Computed values

Compound	Symmetry	System	Method	Remark	Computed band-gap energy [eV]	experiment
ordered Mg$_{0.5}$Zn$_{0.5}$S$_{0.5}$Se$_{0.5}$	Pmm2, No. 25	under biaxial strain of +2% in the (001) plane	HSE06	-	3.10	-
GaCuBaGe$_{2}$	I$\bar{4}$m2, No. 119	-	optPBE-vdW	-	0.00	-
ordered Mg$_{0.75}$Zn$_{0.25}$O	Pm$\bar{3}$m, No. 221	at 15 GPa	LDA	-	2.97	-
NbTaBaO$_{6}$	Cm, No. 8	-	evGW0@r²SCAN	-	5.99	-
Al2Cu	Pmmm	-	HSE12s	doubtful: it relaxed to a cell whose proportions differ from the given one's by over 8%	0.00	Al2Cu (Al2Cu type, I4/mcm): band gap 0 eV (a metal, no gap)
B$_{3}$N$_{2}$P	I$\bar{4}$m2, No. 119	-	HSE06	-	2.38	-
Mg4BiAsN6	Cm	on the lattice of Mg4BiSbN6	AM05	-	1.05	-
InGaAl2N4	P-42m	+1% biaxial strain in the (001) plane	DSH	-	3.47	-